Formula, Symmetry, Case, Theory, Remark, ¹⁷⁵Lu hyperfine tensor principal value of least absolute size [MHz], Principal ¹⁷⁵Lu hyperfine value (middle in size) [MHz], Principal ¹⁷⁵Lu hyperfine value (largest in size) [MHz]
monoclinic HfO2, P21/c, "Lu on Hf's site next to Sn on Hf's site, charge 0, spin 1/2, about C1 symmetry, nucleus: Lu with 7 O at 2.13 to 2.39 Å, part of the defect, 4.5 Å from the atom with the most spin", HSE06, the isotropic part lacks core polarization, 33.1, 33.6, 74.8